## copper (Fm-3m, #225), substitutional-interstitial Al-C pair (Al on the Cu site), cell with 108 lattice sites, defect–defect distance 3.20 Å, 3 bridging host atoms, C 6-fold coordinated to Cu
RPBE on rescaled r²SCAN geometries results
remark: not checked against measurements
E_b (positive if bound): -0.029 eV